Calculated properties

Crystal  System  Functional  Remark  Result
hydroxylated anatase TiO2(001) surface (4.7 terminal OH/nm²)  O atom (bonded to C and Hf, and to Ti of the surface; one of 3 alike) of intact adsorbed Hf(OMe)4, adsorbate coverage of 0.78 per nm²  r2SCAN ΔSCF on r2SCAN+rVV10 geometries  its lab check passed, but had no case like this; the real surface's full reconstruction is left out  O 1s core ionization energy (relative to the vacuum level of the surface with no adsorbate, calibrated using one experimental peak) 537.22 eV; O 1s BE shift from the substrate signal 1.57 eV; O 1s core-level shift excluding final-state screening, relative to the same line of the substrate 0.46 eV; final-state term of ΔEB(O 1s) relative to the substrate peak 1.11 eV
(110) surface of tungsten, initially bare, with 7.1 hydrogen atoms added per square nanometer  recoil ejection of W from the surface, W kicked along the outward surface normal, bonded to the surface by 10 W-W and 3 W-H bonds, 1.07 Å beneath the topmost atom, 0.85 nm² supercell, T = 0 K  r²SCAN  this method missed its lab check on differences between elements' cohesive energies; the free atom's calculated spin isn't the real one's  frozen-geometry removal energy E_rem of neutral W 10.20 eV
the second transition state in the aqueous oxidation of the Si-Si bond of Si(OH)3-Si(SiH3)3 (a cluster model of silicon) by peracetic acid  3 further explicit waters, etchant at 1 mol/L, multistep oxidation; at this point: H transfer  B3LYP-D4/C-PCM  -  d(Si–Si) for the bond to the leaving group 2.371 Å; imaginary frequency (absolute value) 560 cm⁻¹
amorphous In-Zn mixed oxide with a molar In-to-Zn ratio of 1:2  Zn atom (bonded to 4 O; 3.94 Å from the defect) at interstitial H (charge -1; as a hydroxyl; nearest metals Zn at 2.7 Å, In at 2.7 Å, Zn at 2.8 Å, Zn at 3.1 Å and Zn at 3.1 Å)  r²SCAN  such values missed their lab check; a learned potential made the glass; it may ionize in a larger cell; metals trap two of the electrons, and in HSE06 such forms are almost never as stable as charge +1; includes a lasting rearrangement of the glass  electric quadrupole interaction constant C_Q(⁶⁷Zn) -13.1 MHz; quadrupolar asymmetry 0.20
gallium nitride  defect pair of Cd incorporated on the Ga sublattice and a native Ga interstitial, charge 0, atom: N with 3 Ga at 1.90 Å and 1 Cd at 2.12 Å, 2.1 Å from the defect  r²SCAN  -  ground-state partial charge on nitrogen from Bader analysis -1.57 e; N Bader charge variation ΔQ with respect to the perfect lattice 0.04 e
Cl-terminated Si0.5Ge0.5(100)-(2×1) (one Cl per dimer atom)  O atom (bonded to 2 Si of the surface) of reacted N2O (split into N2 (with no bond to the surface) and O (on Si)), adsorbate coverage of 0.82 per nm²  r2SCAN+rVV10  one random arrangement of the alloy; other products may be lower  d_min(O_ads–Si_surf) 1.63 Å; longest O–Si(surf) bond length 1.65 Å; vertical distance above the highest heavy atom of the adsorbate-free surface -2.2 Å
pristine (111) facet of Ag  ordered monolayer of the sulfonic acid C12H26O3S (R-SO3H → RSO3* + ½ H2, R = dodecyl), coverage 4.63 molecules nm⁻², 1 per surface cell  optB88-vdW on rev-vdW-DF2 geometries  not checked against measurements  reaction energy per molecule relative to the uncoated surface and gas-phase molecules (negative = favorable) -2.30 eV
transition state of the gas-phase oxygen transfer Cu(acac) + N2O → CuO(acac) + N2  triplet path, step 1 of 2; acac: acetylacetonate  ωB97X-D3(BJ)  -  imaginary frequency ν‡ (absolute value) 58 cm⁻¹; length of the additional Cu-N bond between the two reactants 1.92 Å; Cu-N Mayer bond order (extra bond between the reactants) 0.77; net charge of the first reactant fragment from Hirshfeld population analysis 0.47 e; fragment spin population of reactant 1 1.01
an O vacancy with added N near the interface of amorphous ZrO2 on amorphous SiO2  1.2 Å into the amorphous ZrO2 from interface 1  TASK  one site in one model; a metastable level in HSE06; the defect moves or rebonds away from this site; includes a wider rearrangement of the stack; the same calculation in HSE06 missed its lab check  ε(+2/+1) − E_VBM, a-ZrO2 2.01 eV; ε(+1/0) − E_VBM, a-ZrO2 1.84 eV
AlN, layered hexagonal, buckling suppressed by constraint, cation-site dopants Ca (16.7%) and Hf (16.7%)  Al32Ca8Hf8N48 SQS supercell, one configuration, coherent with wurtzite (0001) at -1% biaxial strain  PBEsol  not checked against measurements  unit-cell dimension a 3.270 Å; cell parameter c 4.659 Å
monoclinic zirconia  defect pair of Si incorporated on the Zr sublattice and Si incorporated on the Zr sublattice, charge +1, spin 1/2, about C1 symmetry, nucleus: Zr with 7 O at 2.05 to 2.26 Å, 2.21 Å from the atom with the most spin  PBEsol on HSE06 geometries  the isotropic part lacks core polarization  Zr-91 spin-dipolar hyperfine constant A_dip (A∥ = A_iso + 2A_dip) 0.48 MHz
a single W adatom on Cu(110) under 3% of biaxial compression  -  transition-state theory on r2SCAN+rVV10  not checked against measurements; the adatom is metastable, as it's lower once it enters or rearranges the surface; the adatom is partly embedded, or the surface buckles under it  single-path hopping rate in the second most favourable direction at 25 °C 2.4e-24 s⁻¹; single-path hopping rate in the second most favourable direction at 100 °C 5.1e-17 s⁻¹; single-path hopping rate in the second most favourable direction at 250 °C 1.1e-08 s⁻¹; single-path hopping rate in the second most favourable direction at 400 °C 0.00048 s⁻¹
Langmuir–Hinshelwood step SiH4* + I* → SiH3* + HI* on I-precovered (6.5 I per nm²), Si-terminated TaSi2(10-12)  surface cell area 1.53 nm²  rev-vdW-DF2  this method missed its lab check on clean surfaces' barriers; the barrier may be far too high, as the path may not begin at the reactant's lowest pose; the surface itself rearranges; the search may have missed a lower arrangement of the layer; it binds differently on the clean surface  ΔΔE_TS (covered − clean, each vs. gas phase) 1.87 eV
amorphous In-Ga mixed oxide with a molar In-to-Ga ratio of 1:1  In atom (bonded to 6 O and 1 H; to 6 O without the defect; 2.30 Å from the defect) at interstitial H (charge -1; as H on metal; nearest metals Ga at 1.8 Å, In at 2.1 Å, In at 2.3 Å, In at 3.0 Å and Ga at 3.3 Å)  r²SCAN  not checked against measurements; a learned potential made the glass; usually not the lowest form at this charge; without the cell's charged background, about 0.2 eV higher per unit of positive charge; with the core hole its sign may differ  In 1s binding energy shift in the initial-state approximation, relative to the In mean in the pristine film 0.22 eV; initial-state In 1s core-level binding energy shift relative to the same atom in the defect-free structure 0.09 eV
diamond(100)-(2×1), with one H on each dimer atom  O atom (in OH; bonded to H, and to C of the surface) of reacted atomic O (turned into OH (with H from the slab, on C)), adsorbate coverage of 0.99 per nm²  HSE06 ΔSCF on r2SCAN+rVV10 geometries  other products may be lower  O 1s core ionization energy (relative to the vacuum level of the surface with no adsorbate, calibrated using one experimental peak) 536.66 eV
amorphous In-Ga mixed oxide with a molar In-to-Ga ratio of 2:1  nearest metal to an H on metal at an O vacancy holding one H (charge -1; with two electrons trapped on metals)  LAK ΔSCF on r2SCAN geometries  not checked against measurements; a learned potential made the glass; without the cell's charged background, about 0.2 eV higher per unit of positive charge; most sites may ionize in a larger cell; some sites include a lasting rearrangement of the glass; most sites are probably less stable than at charge +1  mean shift in In 3d core-electron binding energy (ΔCEBE) across 8 sites where the atom is indium, measured from that element's average in the defect-free film -0.11 eV; lowest In 3d chemical shift from the mean indium binding energy in the defect-free film (8 sites where the atom is indium) -0.48 eV; ΔBE(In 3d) relative to the In mean in the defect-free film (max of 8 In sites) 0.62 eV
beta-Si3N4 (0001) (clean surface)  surface N atom (bonded to 2 Si, and to Si of the adsorbate; 0.1 Å below the adsorbate-free surface's top heavy atom) beside reacted SiH(NMe2)3 (split into C6H18N3Si (on N and Si) and H (on N)), adsorbate coverage of 0.67 per nm²  r2SCAN on r2SCAN+rVV10 geometries  the surface is metastable, as it has a lower form; other products may be lower  initial-state Bader charge of N (no core hole) -2.27 e; Q_Bader of N (final state, incl. core-hole charge) -1.71 e
single gold adatom at the B-type step edge, with its triangular microfacet, on iridium (111)  -  r2SCAN+rVV10  the program warned about an electronic state  energy at the lower step edge relative to the terrace -0.671 eV
reaction Rh(C2H4)2(acac)* → Rh(CH3C(O)CHC(CH2)O)(C2H4)2* + H* on Rh(111) precovered with 11.4 Al per nm²  1.57 nm² cell, acac: acetylacetonate  harmonic transition-state theory on optB88-vdW//rev-vdW-DF2  the same calculation in rev-vdW-DF2 missed its lab check on clean surfaces' barriers; the surface itself rearranges; it may split as it lands; the layer has a lower arrangement that the search missed; the barrier may be far too high, as the path may not begin at the reactant's lowest pose; the search may have missed a lower arrangement of the layer; may be too fast, as any rise to the separated fragments isn't counted  log10(kf/s⁻¹) at 200 °C -6.3; log10(kf/s⁻¹) at 300 °C -2.7; log10(kf/s⁻¹) at 400 °C -0.2
reaction Ru(CH2CHCHCH2)(PhEt)* → Ru(CH2CHCHCH2)* + PhEt* on Ru(10-15) precovered with 5.9 CO per nm²  1.69 nm² cell, PhEt: ethylbenzene  r2SCAN+rVV10//rev-vdW-DF2  the same calculation in rev-vdW-DF2 missed its lab check on clean surfaces' barriers; any barrier to entering the layer is left out; the saddle is mainly another motion than the bond's breaking; the top lies below the separated reactants or products  apparent activation energy relative to the gas-phase reactant -4.56 eV
Si DB with Si_2O backbonding near the SiO2/Si(001) interface  1.2 Å into the Si from interface 1, total charge 0, reaction: Si• + NH3 → Si-NH2 + H  HSE06  one path at one site in one model; the bonds that change differ from those named; the released atom ends up bonded, not free; only one step of a longer route, starting from an intermediate; not checked against measurements  transition-state energy, ETS, with the bare neutral dangling bond and NH3 in the gas phase as the energy zero 0.31 eV
amorphous In-Zn mixed oxide with a molar In-to-Zn ratio of 1:5  O atom (bonded to 1 In and 3 Zn; to 1 In and 4 Zn without the defect; 2.90 Å from the defect) at interstitial H (charge -1; as H on metal; nearest metals Zn at 1.6 Å, Zn at 1.7 Å, Zn at 2.9 Å, Zn at 3.2 Å and Zn at 3.2 Å)  r²SCAN  not checked against measurements; a learned potential made the glass; usually not the lowest form at this charge; includes a lasting rearrangement of the glass; without the cell's charged background, about 0.2 eV higher per unit of positive charge; with the core hole its sign may differ  O 1s binding energy shift in the initial-state approximation, relative to the O mean in the pristine film -0.07 eV; initial-state O 1s core-level binding energy shift relative to the same atom in the defect-free structure -0.39 eV
m-phase Hf0.25Zr0.75O2 (P21/c) with a titanium content of 6.25% of all cations  stress-free, Zr23Hf7Ti2O64 SQS supercell, one configuration  r2SCAN+rVV10  -  ⟨Z*⟩ of Ti 5.17 e; ⟨Z*⟩ of Zr 5.31 e; ⟨Z*⟩ of Hf 5.23 e; ⟨Z*⟩ of O -2.64 e
acid ionization [Mg(C3H2O4)(H2O)4](aq) ⇌ H⁺(aq) + [Mg(C3H2O4)(OH)(H2O)3]⁻(aq)  ligand, in any protonation state: malonate  PBE0-D3(BJ)/SMD//B3LYP-D4 with 12 explicit outer waters  the same calculation in ωB97M-V/SMD missed its lab check; the method's mean absolute error on like measurements is 2.2 log units  pK_a at 25 °C 8.7